Simulation summary

- orthorhombic Hg₃ZnSeTe₃ in #25: PET-OMAD-S (machine-learned potential) lowest optical phonon at the zone centre (negative if imaginary) 16.13 cm⁻¹
- GaAlTe2 in P-6m2: rVV10 lowest optical phonon at the zone centre (negative if imaginary) 16.41 cm⁻¹
- cubic MnPb in #198: DFT (PBEsol) lowest optical phonon at the zone centre (negative if imaginary) 42.39 cm⁻¹
- monoclinic CdIn₂GeSbAs₃ in #8, +1.5% uniaxial deformation along [010], cell otherwise fixed: r2SCAN meta-GGA (remark: doubtful: differences from other cells or methods may come from unequal k-meshes, smearings or other settings) lowest optical phonon at the zone centre (negative if imaginary) 46.21 cm⁻¹
- orthorhombic KNa₂P in #59, (001) in-plane biaxial strain of +1.5%: HSE06 hybrid DFT lowest optical phonon at the zone centre (negative if imaginary) 52.02 cm⁻¹
- rhombohedral InGeSbSe₄ in #160: r2SCAN+rVV10 lowest optical phonon at the zone centre (negative if imaginary) 35.99 cm⁻¹
- trigonal Sr₂TeI₂ in #164, (0001) in-plane biaxial strain of +1%: vdW-DF-cx lowest optical phonon at the zone centre (negative if imaginary) 48.05 cm⁻¹
- tetragonal Ti₅Ag₃ in #115: EAM (force field) lowest optical phonon at the zone centre (negative if imaginary) 63.44 cm⁻¹
- rutile tin dioxide in #136, uniaxial [001] strain of -1%: DFT (PBEsol) lowest optical phonon at the zone centre (negative if imaginary) 99.35 cm⁻¹
- MgSc2Pd3 in P4/mmm, +3.6% uniaxial strain along [110]: DFT (PBEsol) lowest optical phonon at the zone centre (negative if imaginary) 76.58 cm⁻¹
- tetragonal AlY₂Sc in #123: DFT (PBEsol) lowest optical phonon at the zone centre (negative if imaginary) 99.49 cm⁻¹
- Ag2CdSiSe4 in I-42m, -0.5% uniaxial strain along [001]: SevenNet-l3i5+D3(BJ) (machine-learned potential) lowest optical phonon at the zone centre (negative if imaginary) 19.43 cm⁻¹
- rhombohedral In₄GaP₃Sb₂ in #160, pressure: 2 GPa: MACE-MPA-0 (machine-learned potential) lowest optical phonon at the zone centre (negative if imaginary) 27.26 cm⁻¹
- trigonal CMo₂ in #164: r2SCAN meta-GGA lowest optical phonon at the zone centre (negative if imaginary) 192.6 cm⁻¹
- hexagonal FrScS₂ in #194: HSE06 hybrid DFT lowest optical phonon at the zone centre (negative if imaginary) 36.09 cm⁻¹
- cubic MgZn₃Se₄ in #215, fixed MgZn₃S₄ cell: r2SCAN+D4 lowest optical phonon at the zone centre (negative if imaginary) 39.62 cm⁻¹, mean electronic relative permittivity 5.784, long-wavelength refractive index (mean over directions) 2.405, birefringence (extraordinary less ordinary index) 0.000
- monoclinic PtCl₃I in #12, (001) in-plane biaxial strain of +2.4%: r2SCAN+D3(BJ) (remark: doubtful: this method may have relaxed the cell to another structure than the given one) lowest optical phonon at the zone centre (negative if imaginary) 53.06 cm⁻¹
- orthorhombic Hf₂TiZr₆Ag₃ in #65, +3% biaxial strain parallel to (001), zero out-of-plane strain: SevenNet-l3i5 (machine-learned potential) lowest optical phonon at the zone centre (negative if imaginary) 59.48 cm⁻¹
- rhombohedral La₄Mg₃Ga in #166: PET-OMAD-S (machine-learned potential) lowest optical phonon at the zone centre (negative if imaginary) 50.00 cm⁻¹
- cubic MnCu₄In in #216: PET-OMat-S (machine-learned potential) lowest optical phonon at the zone centre (negative if imaginary) 64.66 cm⁻¹
- triclinic CsRb₃H₄Se₄ in #1: DFT (PBEsol) lowest optical phonon at the zone centre (negative if imaginary) 21.87 cm⁻¹, mean electronic relative permittivity 3.203, long-wavelength refractive index (mean over directions) 1.790
- rhombohedral CuSiSbS in #160: PET-OMAD-S (machine-learned potential) lowest optical phonon at the zone centre (negative if imaginary) 53.30 cm⁻¹, mean lattice thermal conductivity at 300 K 9.577 W/(m K), lattice thermal conductivity across the c axis at 300 K 10.43 W/(m K), lattice thermal conductivity along the c axis at 300 K 7.870 W/(m K), mean lattice thermal conductivity at 300 K with a single isotope of each element 9.707 W/(m K)
- Sc2HfLi in P4/mmm: MACE-MPA-0 (machine-learned potential) lowest optical phonon at the zone centre (negative if imaginary) 120.9 cm⁻¹
- trigonal Al₆P₅As in #156, pressure: 0.5 GPa: r2SCAN meta-GGA lowest optical phonon at the zone centre (negative if imaginary) 60.02 cm⁻¹, mean lattice thermal conductivity at 300 K 59.52 W/(m K), lattice thermal conductivity across the c axis at 300 K 72.81 W/(m K), mean lattice thermal conductivity at 300 K with a single isotope of each element 59.52 W/(m K)
- LaCo2Ga2 in I4/mmm: MACE-MPA-0 (machine-learned potential) lowest optical phonon at the zone centre (negative if imaginary) 86.79 cm⁻¹
- tetragonal YPtAuAg in #119, +1% uniaxial deformation along [001], cell otherwise fixed: PET-OMat-S (machine-learned potential) lowest optical phonon at the zone centre (negative if imaginary) 85.32 cm⁻¹
- Y2Ir2Cu in Immm, -4.5% uniaxial strain along [010]: HSE06 hybrid DFT lowest optical phonon at the zone centre (negative if imaginary) 89.69 cm⁻¹
- rhombohedral In₃GaSbAs₃ in #160: DFT (PBEsol) lowest optical phonon at the zone centre (negative if imaginary) 33.24 cm⁻¹
- rhombohedral MgCN₂ (magnesium cyanamide) in #166, uniaxial [0001] strain of +3%: DFT (PBEsol) lowest optical phonon at the zone centre (negative if imaginary) 244.4 cm⁻¹, mean lattice thermal conductivity at 300 K 23.26 W/(m K), lattice thermal conductivity across the c axis at 300 K 20.45 W/(m K), mean lattice thermal conductivity at 300 K with a single isotope of each element 24.13 W/(m K)
- orthorhombic AgAu₂PSe₄ in #23, pressure: 1.5 GPa: DFT (PBEsol) lowest optical phonon at the zone centre (negative if imaginary) -50.72 cm⁻¹
- InGaSSe2 in Cc, -0.5% biaxial strain in the (010) plane: DFT (PBEsol) lowest optical phonon at the zone centre (negative if imaginary) 46.42 cm⁻¹
- tetragonal Ta₇Ir in #139: DFT (PBEsol) lowest optical phonon at the zone centre (negative if imaginary) 112.2 cm⁻¹